DFT results

crystal & case & method & remark & log10 of the forward rate constant in s⁻¹ (200 °C) & log10 of the forward rate constant in s⁻¹ (300 °C) & log10 of the forward rate constant in s⁻¹ (400 °C) & log10 of the backward rate constant in s⁻¹ (300 °C, per site at unit coverages) \\
\hline
the reaction SiHCl2* → SiHCl* + Cl* on Mo(321) & - & harmonic transition-state theory on rev-vdW-DF2 & this method missed its lab check on barriers & 12.3 & 12.4 & 12.4 & 2.8 \\
the reaction cyclo[CH2CH2CH2CHCH2CH2CHCH]* → cod* + H* on Ru(0001) & cod: 1,5-cyclooctadiene & harmonic transition-state theory on rev-vdW-DF2 & this method missed its lab check on barriers & 9.0 & 9.7 & 10.3 & 5.6 \\